DFT results

AgCs2GaF6 (P-3m1), on the lattice of AgTl2GaF6 by r²SCAN → nearest-neighbor distance averaged over all atoms 2.170 angstrom, ⟨dNN⟩ (Cs site, 9-fold coordination) 3.057 angstrom
Ba2CoZnO2Se2 (P3m1, No. 156), on the lattice of Sr2CoZnO2Se2 by HSE → nearest-neighbor distance averaged over all atoms 2.159 angstrom, ⟨dNN⟩ (Ba site, 3-fold coordination) 2.468 angstrom
Sc2FeRuIn2 (Amm2), +3.6% uniaxial strain along [100], other dimensions held by HSE → nearest-neighbor distance averaged over all atoms 2.735 angstrom, shortest center-to-vertex distance in the Ru coordination polyhedron 2.701 angstrom, longest Ru bond length in the first coordination shell 2.874 angstrom
Na2Li2TiO4 (C2/m, No. 12), on the lattice of Na2Li2HfO4 by r²SCAN → nearest-neighbor distance averaged over all atoms 2.024 angstrom, ⟨dNN⟩ (Ti site, 6-fold coordination) 2.037 angstrom
AlBNP (Pmm2), -3% biaxial strain in the (010) plane, other dimensions held by r²SCAN → nearest-neighbor distance averaged over all atoms 1.762 angstrom, shortest center-to-vertex distance in the Al coordination polyhedron 1.878 angstrom, longest Al bond length in the first coordination shell 1.878 angstrom
Ga2S3 (I4_1md, No. 109) by r²SCAN (remark: doubtful: two programs disagree under PBEsol) → nearest-neighbor distance averaged over all atoms 2.248 angstrom
SrCu2Al3 (P6/mmm, No. 191), on the lattice of SrAg2Al3 by r²SCAN → nearest-neighbor distance averaged over all atoms 2.825 angstrom, ⟨dNN⟩ (Cu site, 6-fold coordination) 2.741 angstrom
VAu (P4/nmm, No. 129), on the lattice of TiAu by r²SCAN → nearest-neighbor distance averaged over all atoms 2.754 angstrom, ⟨dNN⟩ (V site, 14-fold coordination) 2.958 angstrom
B2AsSb (P-4m2, No. 115), +1.5% shear strain between [100] and [001] by r²SCAN → nearest-neighbor distance averaged over all atoms 2.141 angstrom, shortest center-to-vertex distance in the As coordination polyhedron 2.108 angstrom, longest As bond length in the first coordination shell 2.130 angstrom
HfSSe (C2/m), on the lattice of PtSSe by r2SCAN+rVV10 → nearest-neighbor distance averaged over all atoms 2.550 angstrom, ⟨dNN⟩ (Hf site, 6-fold coordination) 2.567 angstrom
AsSeBr (P3m1, No. 156), on the lattice of AsSeCl by rev-vdW-DF2 → nearest-neighbor distance averaged over all atoms 2.676 angstrom, ⟨dNN⟩ (Br site, 3-fold coordination) 2.833 angstrom
TaB2 (Pmmn, No. 59), on the lattice of WB2 by r²SCAN → nearest-neighbor distance averaged over all atoms 1.939 angstrom, ⟨dNN⟩ (Ta site, 8-fold coordination) 2.320 angstrom
In2GaTe3 (P-3m1), +2% biaxial strain in the (0001) plane, other dimensions held by r²SCAN → nearest-neighbor distance averaged over all atoms 3.088 angstrom, shortest center-to-vertex distance in the In coordination polyhedron 3.074 angstrom, longest In bond length in the first coordination shell 3.148 angstrom
TiNbAl (P6_3/mmc, No. 194), +1.2% shear strain between [11-20] and [1-100] by r²SCAN → nearest-neighbor distance averaged over all atoms 2.677 angstrom, shortest center-to-vertex distance in the Al coordination polyhedron 2.654 angstrom, longest Al bond length in the first coordination shell 3.003 angstrom
AgAuS (P2_1/m, No. 11), +2% biaxial strain in the (100) plane, other dimensions held by r2SCAN+D3(BJ) → nearest-neighbor distance averaged over all atoms 2.403 angstrom, shortest center-to-vertex distance in the Ag coordination polyhedron 2.516 angstrom, longest Ag bond length in the first coordination shell 2.516 angstrom
ZrOSe (P4/nmm, No. 129), on the lattice of ZrOS by r²SCAN → nearest-neighbor distance averaged over all atoms 2.376 angstrom, ⟨dNN⟩ (Se site, 13-fold coordination) 2.924 angstrom